DFT results

We ran DFT-PBE on indium gallium nitride (InGaN2) (Cm) (+3% [100] uniaxial strain) and found that its longest distance from In to its first shell of neighbours is 2.203 Å and its mean transverse strain is -0.787 %.
We ran DFT-PBEsol on In3Ga (Cmmm) (at 3 GPa) and found that its longest distance from In to its first shell of neighbours is 3.303 Å and its change in volume is -5.328 %.
We ran DFT-PBEsol on indium gallium oxide (InGaO3) (Cm) (-2.4% equibiaxial strain in (010)) and found that its longest distance from In to its first shell of neighbours is 2.191 Å and its strain normal to the (010) plane is 1.687 %.
When InSbSeTe2 (Imm2) (+2.4% equibiaxial strain in (001)) is calculated with DFT-PBEsol, the longest distance from In to its first shell of neighbours is 3.179 Å and the strain normal to the (001) plane is -2.186 %.